Task: estimate the HSE12s result for a slab model of the (001) surface of Al4Ag2La3 (about 8 Å thick (on the ordered crystal's own axes), with In for the outermost Al).
Answer: density of states within about 0.2 eV of the Fermi level 0.470 states/eV per atom

Q: What does rVV10 give for tetragonal Mo5Nb4Ti (space group P4/mmm)?
A: The density of states within about 0.2 eV of the Fermi level is 0.849 states/eV per atom.

Task: estimate the HSE06 hybrid DFT result for the tetragonal Bi2Fe(101) surface (space group I4/mcm) (6.5 Å film).
Answer: density of states within about 0.2 eV of the Fermi level 0.330 states/eV per atom and spin polarisation near the Fermi level -14.13 %

Task: estimate the DFT (PBEsol) result for orthorhombic ZnAuNi2 (space group Pmmn).
Answer: density of states within about 0.2 eV of the Fermi level 0.879 states/eV per atom, shear modulus (Hill average) 48.46 GPa, Young's modulus (Hill average) 133.7 GPa, Poisson's ratio (Hill average) 0.379, longitudinal speed of sound in a polycrystal 4.467 km/s and transverse speed of sound in a polycrystal 1.972 km/s

Task: estimate the r2SCAN meta-GGA result for the monoclinic BiSn2AgNi3(010) surface (space group Cm) (8.3 Å film).
Answer: density of states within about 0.2 eV of the Fermi level 0.606 states/eV per atom

Q: What does BEEF-vdW give for the tetragonal Al5Ni3Pt2(101) surface (space group P4/mmm) (11.6 Å film)?
A: The density of states within about 0.2 eV of the Fermi level is 0.428 states/eV per atom.

Task: estimate the DFT (PBEsol) result for tetragonal ZnNiPtHf (space group I-4m2).
Answer: density of states within about 0.2 eV of the Fermi level 0.401 states/eV per atom, mean Fermi velocity 2.650 10⁵ m/s, shear modulus (Hill average) 47.93 GPa, Young's modulus (Hill average) 132.4 GPa, elastic constant C11 200.4 GPa and elastic constant C12 174.6 GPa

Task: estimate the r2SCAN meta-GGA result for the hexagonal AlTaZrC(10-10) surface (space group P6_3mc) (13.7 Å film).
Answer: density of states within about 0.2 eV of the Fermi level 0.526 states/eV per atom

Task: estimate the r2SCAN+SOC result for the orthorhombic SnZnCa(001) surface (space group Pnma) (11.9 Å film).
Answer: density of states within about 0.2 eV of the Fermi level 0.231 states/eV per atom

Q: What does HSEsol give for the tetragonal Pd2SrSi2(100) surface (space group I4/mmm) (4.3 Å film) (remark: doubtful)?
A: The density of states within about 0.2 eV of the Fermi level is 0.498 states/eV per atom.

Q: What does DFT (PBEsol) give for tetragonal TiSc4As5 (space group I4/m)?
A: The density of states within about 0.2 eV of the Fermi level is 0.312 states/eV per atom, the shear modulus (Hill average) is 60.95 GPa, the Young's modulus (Hill average) is 151.8 GPa, the elastic constant C11 is 212.8 GPa, the elastic constant C12 is 54.48 GPa and the elastic constant C13 is 32.30 GPa.

Task: estimate the HSE06 hybrid DFT result for the tetragonal SnZnPdIr(100) surface (space group I-4m2) (10.3 Å film).
Answer: density of states within about 0.2 eV of the Fermi level 0.277 states/eV per atom